Simulation summary

formula & space group & theory & remark & highest optical phonon frequency at Γ [cm^-1] \\
\hline
WMoCr & P4/nmm, no. 129 & MACE-MPA-0 (machine-learned potential) & without LO-TO splitting & 277 \\
Sc$_{4}$FeZn$_{3}$ & P4/mmm, no. 123 & DFT (r2SCAN) & without LO-TO splitting & 298 \\